Calculated properties

Q: What does r²SCAN+SOC give for the (1 0 1) SrY4In5 surface (P4/mmm, #123) (11.1 Å slab)?
A: The work function φ is 3.34 eV.

Q: What does r2SCAN meta-GGA give for the (1 1 0) MgPtCuIn surface (F-43m, #216) (11.2 Å slab)?
A: The work function φ is 4.20 eV.

Task: estimate the AM05 result for the (10-10) HfRuGa surface (P-62m, #189) (6.1 Å slab).
Answer: work function φ 3.92 eV

Q: What does HSE06 hybrid DFT give for the (10-10) Mg3Y3CuZn2 surface (P-62m, #189) (12.8 Å slab)?
A: The work function φ is 3.04 eV.

Q: What does r2SCAN meta-GGA give for the (1 1 0) NbMo3 surface (Fm-3m, #225) (6.7 Å slab)?
A: The work function φ is 4.70 eV.

Q: What does r²SCAN+D3(BJ) give for a 2D slab of ZrTiSe2Te2 (P2/m, #10) (2L)?
A: The work function φ is 5.15 eV.

Task: estimate the DFT (PBEsol) result for the (11-20) RuCo2Ni surface (R3m, #160) (3.8 Å slab).
Answer: work function φ 4.55 eV

Task: estimate the DFT (PBEsol) result for a (110) slab of Ti4FeNi (thickness ~8 Å, Cu replacing the outermost Fe atoms).
Answer: work function φ 4.14 eV

Task: estimate the r2SCAN meta-GGA result for the (11-20) Be2Hf surface (P6/mmm, #191) (7.5 Å slab).
Answer: work function φ 4.38 eV

Q: What does DFT (PBEsol) give for the (10-10) surface of MgHf2Ni4Al (P-3m1) (3.6 Å film)?
A: The work function φ is 3.86 eV.

Task: estimate the DFT (PBEsol) result for the (1 0 0) W2B3 surface (Imm2, #44) (4.5 Å slab).
Answer: work function φ 5.01 eV

Task: estimate the DFT (PBEsol) result for the (1 0 0) Zr8Cu surface (I4/mmm, #139) (18.9 Å slab).
Answer: work function φ 3.46 eV